Simulation summary

HISS gives AlGaPd (I4mm) a density of electronic states g(E) within roughly 0.4 eV on either side of the Fermi level of 0.189 states/eV per atom.
r2SCAN+D3(BJ)-ATM gives the neutral Ti vacancy (VTi) (site 3 of 4) in Ti5HfC3 (C2/m) (calculated in a cell of 36 atoms) a density of electronic states g(E) within roughly 0.4 eV on either side of the Fermi level of 0.643 states/eV per atom.